First-principles data

| Crystal | Symmetry | System | Method | Remark | Result |
|---|---|---|---|---|---|
| Al2S2Te | I41md | - | MS0 | - | electron effective mass m* 0.54 m0 |
| Be4CdZn3Te8 | P3m1 | neutral Be vacancy (site 1 of 4), 48-atom cell, from the pure elements | PBEsol | doubtful | defect formation energy 1.8 eV |
| Eu1 Rb1 S2 | R-3m, #166 | P substitutional on S (P_S), 1 of 14 replaced | MACE-MPA-0 (machine-learned potential) | - | substitution energy 2.6 eV |
| Al1 B1 Ga4 P6 | P3m1, #156 | neutral Ga monovacancy (V_Ga) (site 4 of 4), 48-atom cell, chemical potentials of the pure elements | r2SCAN | doubtful | defect formation energy 4.4 eV |
| Bi1 In2 Sb3 Te9 | P1, #1 | neutral antisite Sb on the In sublattice (Sb_In) (site 1 of 2), calculated in a cell of 30 atoms | r2SCAN+D3(BJ) | - | DOS within ~0.4 eV of EF 0.149 states/eV per atom |
| cinnabar CdTe | P3121 | Cl substituting for Te, 1 in 12 | optB86b-vdW | doubtful: it includes the strain energy of another functional's geometry | substitution energy -0.3 eV |
| Cu4 Mo1 Pt5(110) | P4/mmm, #123 | t_film = 5.8 Å | PBEsol | - | calculated bandgap 0.0 eV |
| ordered Hf0.5Zr1.5S3(010) | C2/m, #12 | t_film = 5.3 Å | HSE06 | doubtful: it includes the strain energy of another functional's geometry | surface formation energy 0.6 J/m² |